{"compound": "ordered Mg0.5Zn0.5Se", "space_group": "Pmn21", "method": "LC-ωPBE", "remark": "doubtful: it includes the strain energy of another functional's geometry", "ΔE relative to the Pmc21 configuration [meV/atom]": 0.312}
{"compound": "ordered CaMgSi0.5Ge0.5", "space_group": "Pmn21", "method": "MACE-MPA-0 (machine-learned potential)", "ΔE relative to the Pmc21 configuration [meV/atom]": -0.307}
{"compound": "ordered ZrTe0.5Se0.5", "space_group": "Amm2", "method": "N12", "remark": "doubtful: it includes the strain energy of another functional's geometry", "ΔE relative to the Pmc21 configuration [meV/atom]": -76.66}
{"compound": "ordered Mg0.5Cd0.5S", "space_group": "P3m1", "method": "PET-OMat-S (machine-learned potential)", "ΔE relative to the Pmc21 configuration [meV/atom]": 3.462}